{"formula": "trigonal HfNbTe4", "sg": "No. 164", "xc": "rVV10", "density of states within about 0.4 eV of the Fermi level [states/eV per atom]": 0.496}
{"formula": "triclinic Sn2GeSi11", "sg": "No. 1", "case": "substitutional indium impurity at the tin site (next to 2 Si and 2 Sn), 1 in 4", "xc": "SevenNet-l3i5 (machine-learned potential)", "substitution energy [eV]": 0.03}
{"formula": "hexagonal Nb2IrCo3", "sg": "No. 194", "case": "neutral niobium vacancy, 36-atom cell", "xc": "r2SCAN+rVV10", "remark": "doubtful: the cells may be in different spin or electronic states, so their differences needn't come from the stated change", "density of states within about 0.4 eV of the Fermi level [states/eV per atom]": 1.110, "net spin moment of the cell [μB]": 27}
{"formula": "orthorhombic CaScAsO", "sg": "No. 51", "case": "substitutional sulfur impurity at the oxygen site, 1 in 8", "xc": "AM05", "remark": "doubtful: it includes the strain energy of another functional's geometry", "substitution energy [eV]": 3.61}
{"formula": "Cd2HgSSe2", "sg": "I-4m2", "case": "(100) surface, 8.5 Å film", "xc": "LDA", "electron affinity [eV]": 4.87}
{"formula": "hexagonal BaTaSe3", "sg": "No. 194", "case": "substitutional strontium impurity at the barium site, 1 in 6", "xc": "r²SCAN", "substitution energy [eV]": 0.57}
{"formula": "orthorhombic Ta4NbWP6", "sg": "No. 44", "case": "neutral niobium-on-tantalum antisite defect (site 2 of 4), 36-atom cell, from the pure elements", "xc": "PET-OMat-S (machine-learned potential)", "formation energy [eV]": -0.17}
{"formula": "(110)-oriented orthorhombic Mg2ZnS2Se surface", "sg": "No. 36", "case": "6.0 Å film", "xc": "r²SCAN", "surface energy [J/m2]": 0.53}
{"formula": "(101)-oriented tetragonal TaRu3Ge2 surface", "sg": "No. 123", "case": "11.4 Å film", "xc": "HSE", "density of states within about 0.2 eV of the Fermi level [states/eV per atom]": 0.330}
{"formula": "(010)-oriented monoclinic RbGeF2Cl surface", "sg": "No. 11", "case": "9.0 Å film", "xc": "optB88-vdW", "remark": "doubtful: it includes the strain energy of another functional's geometry", "surface energy [J/m2]": 0.27}
{"formula": "hexagonal BaPd2Ge", "sg": "No. 194", "case": "neutral germanium vacancy, 32-atom cell", "xc": "GGA-PBEsol", "density of states within about 0.4 eV of the Fermi level [states/eV per atom]": 0.555}
{"formula": "orthorhombic InGaPAs", "sg": "No. 17", "xc": "GGA-PBEsol", "bulk modulus [GPa]": 68}
{"formula": "tetragonal RuIr6Ni", "sg": "No. 123", "case": "neutral iridium-on-nickel antisite defect, 32-atom cell", "xc": "HSEsol", "density of states within about 0.4 eV of the Fermi level [states/eV per atom]": 0.730}
{"formula": "(010)-oriented monoclinic FePt3Ga surface", "sg": "No. 15", "case": "7.2 Å film", "xc": "PBEsol+DMFT", "largest lasting moment of a d shell in the paramagnet [μB]": 2.878, "largest instantaneous moment of a d shell [μB]": 3.011}
{"formula": "orthorhombic TiWCrCo5", "sg": "No. 38", "xc": "GGA-PBEsol", "theoretical band gap [eV]": 0.00}
{"formula": "Zr4CoPt", "sg": "I422", "case": "(100) surface, 13.0 Å film", "xc": "HSE", "work function [eV]": 2.83}
{"formula": "HfTiMoCu", "sg": "P4mm", "case": "neutral Mo-on-Hf antisite, 32-atom cell, from the pure elements", "xc": "optPBE-vdW", "remark": "doubtful: it includes the strain energy of another functional's geometry", "formation energy [eV]": 0.57}
{"formula": "Ca2PtAu", "sg": "P21/m", "case": "(010) surface, 8.8 Å film", "xc": "r²SCAN", "work function [eV]": 2.99}
{"formula": "tetragonal rubidium copper trichloride (RbCuCl3)", "sg": "No. 140", "case": "(100)-oriented surface, 14.1 Å film", "xc": "GGA-PBEsol", "theoretical band gap [eV]": 0.00}
{"formula": "(100)-oriented tetragonal La2Sc2Sb2P surface", "sg": "No. 139", "case": "4.8 Å film", "xc": "GGA-PBEsol", "surface energy [J/m2]": 0.85}
{"formula": "tetragonal CrMn2Ni", "sg": "No. 123", "case": "substitutional tungsten impurity at the chromium site, 1 in 8", "xc": "PBEsol+DMFT", "largest lasting moment of a d shell in the paramagnet [μB]": 1.872, "largest instantaneous moment of a d shell [μB]": 2.674}
{"formula": "monoclinic LaSeO3F", "sg": "No. 11", "xc": "HSE", "theoretical band gap [eV]": 5.84}
{"formula": "Al5As3Sb2", "sg": "Cm", "case": "(010) surface, 6.2 Å film", "xc": "MS0", "electron affinity [eV]": 4.95}
{"formula": "ZnSe", "sg": "Pmmn", "case": "(010) surface, 12.3 Å film", "xc": "r²SCAN", "theoretical band gap [eV]": 2.17, "experiment": "bulk ZnSe (F-43m): band gap 2.58 eV (298 K)"}